DFT results

Compound  Space group  Case  Method  Remark  Result  measured
NiRh3  I4/mmm, #139  -  r²SCAN  -  heat of formation 0.02 eV/atom  -
cadmium diphosphate  C2/c, #15  -  r²SCAN  -  heat of formation -2.12 eV/atom  -
CdSiN2  Pmc21, #26  -  HSE  -  calculated electronic band gap 2.48 eV  -
MnCoGe4  I4/m, #87  -  r²SCAN  -  V/N 15.1 A^3/atom  -
LiSnTe2  R-3m, #166  -  r²SCAN+rVV10  -  G-modulus 24 GPa; Young's modulus of elasticity 59 GPa  -
lithium metathiogermanate  Cmc21, #36  -  DD-RSH-CAM with spin-orbit coupling  -  calculated electronic band gap 4.47 eV  -
Ni3O4  Cmmm, #65  neutral missing Ni atom (V_Ni), in the nickel-rich limit  r²SCAN+U  -  formation energy E_f 4.52 eV  -
CsSiTe3  Cc, #9  -  HSE  -  calculated smallest direct gap 1.94 eV  -
tetradymite Bi2Te2S  -  -  r²SCAN+rVV10  -  mass density 7.34 g/cm3; decomposition energy ΔE_d (compound minus competing phases) -8 meV atom⁻¹; cohesive energy per atom 2.98 eV/atom  density = 7.3 g/cm³ (tetradymite, natural mineral)
RbCuO2  Cmcm, #63  -  evGW0 from r²SCAN  -  minimum direct band gap (evGW0) 4.29 eV  -
Lu4GaS3  I4/mmm  -  r²SCAN+rVV10  87% if the elements aren't told apart  percentage area of the main crystallographic form in the equilibrium habit 60 %  -
LuAl3C3  P63/mmc, #194  -  HSE  -  V/N 12.1 A^3/atom  -